Computed values

A F substitutional on O in corundum-type dititanium trioxide (doped with 16.7% fluorine) was studied in vdW-DF3-opt2, where its density of states within about 0.4 eV of the Fermi level equals 0.409 states/eV per atom.
Within r²SCAN, an Au substitutional on Ag (next to 6 Ag and 6 Al) in rhombohedral intermetallic NiAg2Al5 (space group R3m) (substituted fraction x = 1/8) is found to have a density of states within about 0.4 eV of the Fermi level of 0.403 states/eV per atom.
hexagonal strontium lanthanum platinum phosphide SrLaPt2P2 (space group P6_3/mmc) was studied in HSE, where its density of states within about 0.4 eV of the Fermi level equals 0.221 states/eV per atom.
Within GGA-PBEsol, a Lu substitutional on Y (14-fold site) in hexagonal intermetallic Y6NiIn2 (space group P-62m) (substituted fraction x = 1/18) is found to have a density of states within about 0.4 eV of the Fermi level of 1.284 states/eV per atom.
A neutral Ag antisite on the Ca site in cubic intermetallic CaAgCu4 (space group F-43m) (24-atom supercell) was studied in r²SCAN, where its density of states within about 0.4 eV of the Fermi level equals 0.317 states/eV per atom.
Within GAM, a neutral Zn vacancy (14-fold site) in TaCu2Zn3 (space group P4/mmm) (24-atom cell) is found to have a density of states within about 0.4 eV of the Fermi level of 0.411 states/eV per atom.
A neutral N interstitial defect in monoclinic intermetallic TiNbCo4 (space group C2/m) (36-atom supercell) was studied in r²SCAN, where its density of states within about 0.4 eV of the Fermi level equals 1.141 states/eV per atom.
A neutral O interstitial defect in monoclinic intermetallic AgAl (space group P2_1/m) (32-atom supercell) was studied in GGA-PBEsol, where its density of states within about 0.4 eV of the Fermi level equals 0.231 states/eV per atom.
Within HSE, a neutral Bi antisite on the Te site (site 1 of 3) in rhombohedral tin bismuth telluride Sn4BiTe5 (space group R-3m) (30-atom supercell) is found to have a density of states within about 0.4 eV of the Fermi level of 0.358 states/eV per atom.
A neutral Si-on-Pd antisite in CoPdSi (space group P4/nmm) (24-atom cell) was studied in GGA-PBEsol, where its density of states within about 0.4 eV of the Fermi level equals 0.664 states/eV per atom.
C substituting for O (4-fold site) in BaNb4O6 (space group Cmmm) (1 in 18) was studied in GGA-PBEsol, where its density of states within about 0.4 eV of the Fermi level equals 0.314 states/eV per atom.
Within r2SCAN-L, NbTi5C6 (space group P-3m1) is found to have a density of states within about 0.4 eV of the Fermi level of 0.214 states/eV per atom.
tetragonal intermetallic La2Ir3PdAl4 (space group P-4m2) was studied in r²SCAN, where its density of states within about 0.4 eV of the Fermi level equals 0.606 states/eV per atom.
Within HSE, a Ca substitutional on Ta (site 1 of 2) in orthorhombic intermetallic TaIr (space group Pmma) (substituted fraction x = 1/12) is found to have a density of states within about 0.4 eV of the Fermi level of 0.587 states/eV per atom.
Within HSE, Zn substituting for Au (site 1 of 5) in Au5In9Sn (space group Cm) (1 in 15) is found to have a density of states within about 0.4 eV of the Fermi level of 0.302 states/eV per atom.
Within HSE, a Nb substitutional on Rh in rhombohedral palladium rhodium selenide PdRhSe3 (space group R-3) (substituted fraction x = 1/6) is found to have a density of states within about 0.4 eV of the Fermi level of 0.434 states/eV per atom.
A Nb substitutional on Zr (8-fold site) in Mn5Si3-type Zr5Si3 (substituted fraction x = 1/20) was studied in r²SCAN, where its density of states within about 0.4 eV of the Fermi level equals 0.483 states/eV per atom.
Ba3In2Bi3Sb (space group Cm) was studied in r²SCAN, where its density of states within about 0.4 eV of the Fermi level equals 0.222 states/eV per atom and its energy of mixing from Ba3In2Bi4 and Ba3In2Sb4 in the C2/m structure equals 0.793 meV/atom.
triclinic intermetallic Sr4Sn2Bi5 (space group P-1) was studied in GGA-PBEsol, where its density of states within about 0.4 eV of the Fermi level equals 0.459 states/eV per atom.
Within HSE12, a neutral Si vacancy (site 6 of 8) in Ir3PtNi4Si8 (space group Pm) (32-atom cell) is found to have a density of states within about 0.4 eV of the Fermi level of 0.194 states/eV per atom.
A neutral Ca vacancy (15-fold site) in Ca2GaAl2 (space group C2/m) (30-atom cell) was studied in r2SCAN+SOC, where its density of states within about 0.4 eV of the Fermi level equals 0.457 states/eV per atom.
Within r²SCAN, tetragonal yttrium indium selenide Y5InSe4 (space group I4/m) is found to have a density of states within about 0.4 eV of the Fermi level of 0.340 states/eV per atom.
Within HSE, a Ga substitutional on Zn in rhombohedral intermetallic LaAu4ZnAl2 (space group R-3m) (substituted fraction x = 1/4) is found to have a density of states within about 0.4 eV of the Fermi level of 0.345 states/eV per atom.
Within LDA, a Ta substitutional on Hf (site 2 of 2) in trigonal ordered Hf0.5Ti0.5N (space group P-3m1) (doped with 16.7% tantalum) is found to have a density of states within about 0.4 eV of the Fermi level of 0.376 states/eV per atom.